Calculated properties

Formula; Symmetry; Case; Theory; Result
rhombohedral scandium aluminate (ScAlO3); R3; R3 ordering, 71% unlike pairs; SevenNet-l3i5+D3(BJ) (machine-learned potential); formation energy -3.29 eV/atom
LaCeCu2Sn2; P-6m2; -; RPBE; maximum local spin moment 0.703 μ_B
tetragonal Ca3BN3; P4/mmm; uniaxial strain ∥ [100]: +2.25%, transverse dimensions constant; PBEsol; "mean nearest-neighbor separation 1.900 Å; d_min(N–first shell) 1.355 Å; distance from nitrogen to the furthest atom in its first coordination sphere 2.521 Å"
Pb2HfTiO6; P4/mmm; -; MACE-MPA-0 (machine-learned potential); volume per atom 13.5 Å³ per atom